Computed values

In<sub>2</sub>Ti<sub>4</sub>Hf<sub>2</sub>C (space group I4/mmm, #139) was studied in PET-OMAD-S (machine-learned potential) (remark: doubtful: it relaxed to a cell whose proportions differ from the given one's by over 8%), where its lowest zone-center optical phonon frequency (negative if imaginary) equals 81.06 cm^-1. VZr<sub>3</sub>Te<sub>8</sub> (space group R-3m, #166) was studied in rVV10, where its lowest zone-center optical phonon frequency (negative if imaginary) equals 55.65 cm^-1. Ga<sub>2</sub>Ni<sub>3</sub>Ba (space group P-1, #2) was studied in PBEsol, where its lowest zone-center optical phonon frequency (negative if imaginary) equals 60.12 cm^-1. Within PET-OMAD-S (machine-learned potential), CuZr<sub>6</sub>As<sub>2</sub> (space group P-62m, #189) is found to have a lowest zone-center optical phonon frequency (negative if imaginary) of 110.3 cm^-1. Within PET-OMat-S (machine-learned potential), RhLaMgGe<sub>2</sub> (space group I-4m2, #119) is found to have a lowest zone-center optical phonon frequency (negative if imaginary) of 96.46 cm^-1. Within MACE-MPA-0 (machine-learned potential), Mo2Sb3 (space group C2/m) is found to have a lowest zone-center optical phonon frequency (negative if imaginary) of 70.52 cm^-1. Sn<sub>2</sub>NiPd (space group P-3m1, #164) was studied in PBEsol, where its lowest zone-center optical phonon frequency (negative if imaginary) equals 135.2 cm^-1. PbCs<sub>2</sub>F<sub>2</sub>Cl<sub>2</sub> (space group I4/mmm, #139) was studied in PET-MAD-S 1.6 (machine-learned potential), where its lowest zone-center optical phonon frequency (negative if imaginary) equals 39.54 cm^-1. LiSbS (space group P21/m) was studied in PET-OMAD-S (machine-learned potential), where its lowest zone-center optical phonon frequency (negative if imaginary) equals 36.12 cm^-1. Sr4CaO5 (space group I4/m) was studied in MACE-MPA-0+D3(BJ) (machine-learned potential), where its lowest zone-center optical phonon frequency (negative if imaginary) equals 129.4 cm^-1. Sn<sub>2</sub>HfGeO<sub>8</sub> (space group Immm, #71) was studied in PBEsol, where its lowest zone-center optical phonon frequency (negative if imaginary) equals 66.10 cm^-1, its average high-frequency dielectric constant equals 4.646 and its n<sub>avg</sub> (long-wavelength limit, mean over directions) equals 2.155. Al<sub>5</sub>Sc<sub>4</sub>Mg (space group P4/mmm, #123) was studied in PET-OMat-S (machine-learned potential), where its lowest zone-center optical phonon frequency (negative if imaginary) equals 79.16 cm^-1.